Calculated properties

With RPBE, we obtain for Si substituting for Co at the coincidence interface of Si-terminated CoSi2(111) with Ru(0001) (one antisite atom per 0.86 nm², matched at 7:13 surface cells, rotated by 5.2°, Ru strained by 2% and 2%) (remark: the same calculation in r2SCAN missed its lab check; an idealized interface, with no sites tried inside the Ru; the conductor would break within itself first) a ΔW$_{sep}$ per antisite (Rice–Wang, antisite on the Ru fracture surface, negative if embrittling) of -0.27 eV.
With PBEsol, we obtain for Si substituting for Ti at the coincidence interface of C54 TiSi2(001) with Ti-terminated TiN(111) (one antisite atom per 1.38 nm², matched at 7:19 surface cells, rotated by 4.2°, TiN strained by -3.1% and -3.6%, with a the shortest axis and c the longest) (remark: the same calculation in r2SCAN missed its lab check; an idealized interface, with no sites tried inside the TiN; the host has moments that may be an artifact; the interface was relaxed in a higher electronic state; may depend strongly on the coverage; the conductor would break within itself first) an antisite-induced change in W$_{sep}$ per atom, Rice–Wang thermodynamic model, antisite on the TiN fracture surface (negative if embrittling) of -0.25 eV.